Crystal; Symmetry; Case; Method; Magnetic moment [μB per atom]
NiTi2O5; Cmcm; (001) surface, 9.8 Å film; r²SCAN; 0.25